Computed values

According to r2SCAN shifted to the HSE06 gap with spin–orbit coupling, TlMgGaF6 [Imma, No. 74] has an onset of direct absorption at 1 per μm of 6.37 eV, a computed onset above band gap of 0.02 eV, an onset of direct absorption at 10 per μm of 6.37 eV, a direct absorption at 589 nm of 0.00 per μm and an efficiency of an ideal solar cell 0.5 μm thick by direct absorption of 0.0 %.
At the r2SCAN+rVV10 shifted to the HSE06 gap level, C4H14CaN2O7 [P-1, No. 2] shows an onset of direct absorption at 1 per μm of 6.58 eV, a computed onset above band gap of 0.35 eV, an onset of direct absorption at 10 per μm of 7.30 eV, a direct absorption at 589 nm of 0.00 per μm and an efficiency of an ideal solar cell 0.5 μm thick by direct absorption of 0.0 %.
At the r2SCAN shifted to the HSE06 gap level, Zn2P2O7 [C2, No. 5] shows an onset of direct absorption at 1 per μm of 6.56 eV, a computed onset above band gap of 0.60 eV, an onset of direct absorption at 10 per μm of 7.34 eV, a direct absorption at 589 nm of 0.00 per μm and an efficiency of an ideal solar cell 0.5 μm thick by direct absorption of 0.0 %.
According to r2SCAN shifted to the HSE06 gap, K5La4Si4O16F [I-4, No. 82] has an onset of direct absorption at 1 per μm of 6.94 eV, a computed onset above band gap of 0.02 eV, an onset of direct absorption at 10 per μm of 7.05 eV, a direct absorption at 589 nm of 0.00 per μm and an efficiency of an ideal solar cell 0.5 μm thick by direct absorption of 0.0 %.